DFT results

the study of adsorption in HSE06 (starting from r2SCAN+rVV10's structures) predicts that the (001) surface of AgAl3As2Se2 (space group P-4m2, #115) has a HSE06 adsorption energy of S of 1.08 eV.
the study of adsorption in HSE06 (starting from r2SCAN's structures) gives the (010) surface of SrPdIn (space group Pnma, #62) a HSE06 adsorption energy of S of -1.987 eV.
the study of adsorption in HSE06 (starting from r2SCAN's structures) predicts that the (110) surface of TbIrGa3 (space group Pm-3m, #221) has a HSE06 adsorption energy of S of -2.116 eV.
the study of adsorption in HSE06 (starting from r2SCAN's structures) predicts that the (111) surface of In4SnS4 (space group Pa-3, #205) has a HSE06 adsorption energy of S of -0.30 eV.
the study of adsorption in HSE06 (starting from r2SCAN's structures) gives the (001) surface of Cu33Ag7 (space group P1, #1) a HSE06 adsorption energy of S of -1.342 eV.
the study of adsorption in HSE06 (starting from r2SCAN+rVV10's structures) predicts that the (102) surface of Ca2AgInTe4 (space group I-42m, #121) has a HSE06 adsorption energy of S of -0.18 eV.